Simulation summary

a mean-field microkinetic model on optB88-vdW//rev-vdW-DF2 (worse than guessing on published processes) gives ruthenium thermal ALD on the Ru(0001) surface by alternating RuCl4 and H2 pulses (doses: 10 Pa for 2 s then 100 Pa for 10 s, with 5 s purges) (remark: this model missed its lab check) a lower limit of the ALD temperature window (scanned from 50 to 400 °C) of 150 °C and a maximum ALD window temperature in a 50–400 °C scan of 225 °C.
a mean-field microkinetic model on RPBE//rev-vdW-DF2 (worse than guessing on published processes) gives thermal ALD of Rh on Rh(111) from RhCl3, then H2 (doses: 10 Pa for 2 s then 100 Pa for 10 s, with 5 s purges) (remark: this model missed its lab check) a lower limit of the ALD temperature window (scanned from 50 to 400 °C) of 50 °C and a maximum ALD window temperature in a 50–400 °C scan of 150 °C.
a mean-field microkinetic model on optB88-vdW//rev-vdW-DF2 (worse than guessing on published processes) predicts that molybdenum thermal ALD on the Mo(110) surface by alternating MoF5 and B2H6 pulses (doses: 10 Pa for 2 s then 100 Pa for 10 s, with 5 s purges) (remark: this model missed its lab check; near this end, may be a numerical spike; near this end, the outcome rests on a by-product's vapour pressure, which is very unsure; near this end, growth that counts as self-limited may still rise with the dose; near this end, a gap in growth may be false, as a full layer can jam in the model) has a lower limit of the ALD temperature window (scanned from 50 to 400 °C) of 250 °C.
a mean-field microkinetic model on r2SCAN+rVV10//rev-vdW-DF2 (worse than guessing on published processes) predicts that iridium thermal ALD on the Ir(111) surface by alternating IrF6 and B2H6 pulses (doses: 10 Pa for 2 s then 100 Pa for 10 s, with 5 s purges) (remark: this model missed its lab check; saturation is unsure, as dense layers rebuild the surface) has a lower limit of the ALD temperature window (scanned from 50 to 400 °C) of 375 °C and a maximum ALD window temperature in a 50–400 °C scan of 400 °C.